elementary step Ir(CH3C(O)CHC(CH2)O)(C2H4)2* → Ir(C2H4)2* + CH3C(O)CHC(CH2)O* over the Ir(100) slab by harmonic transition-state theory on optB88-vdW//rev-vdW-DF2 (remark: the same calculation in rev-vdW-DF2 missed its lab check on barriers; a bond is so stretched that an adsorbate may be little more than its pieces; the barrier may be too low, as DFT didn't follow the whole path) → log10 of the forward rate coefficient in s⁻¹ at 200 °C 10.1, log10 of the forward rate coefficient in s⁻¹ at 300 °C 10.5, log10 of the forward rate coefficient in s⁻¹ at 400 °C 10.8, log10 of the reverse rate constant in s⁻¹ at 300 °C, per site at unit coverages 5.0
elementary step (CH3)2NNH2* → CH3N(CH2)NH2* + H* on EtCp-covered Rh(111) (1.9 EtCp nm⁻²), 1.57 nm² cell by harmonic transition-state theory on r²SCAN+rVV10//rev-vdW-DF2 (remark: the same calculation in rev-vdW-DF2 missed its lab check on clean surfaces' barriers; the slab's lower magnetic state isn't used; may be too fast, as any rise to the separated fragments isn't counted) → log10 of the forward rate coefficient in s⁻¹ at 200 °C 6.7, log10 of the forward rate coefficient in s⁻¹ at 300 °C 7.8, log10 of the forward rate coefficient in s⁻¹ at 400 °C 8.6